[r²SCAN+rVV10] bare m-HfO2(-111) surface, surface O atom (bonded to 2 Hf, and to Si of the adsorbate; 0.1 Å above the adsorbate-free surface's top heavy atom) beside the adsorbed product of the step SiH(NMe2)3 → SiH(NMe2)2* + NMe2*, at a coverage of 0.76/nm² (remark: the product may have lower forms): minimum O–Hf bond length = 2.18 angstrom, longest O-Hf bond distance = 2.28 angstrom, d(O–Si_ads) = 1.61 angstrom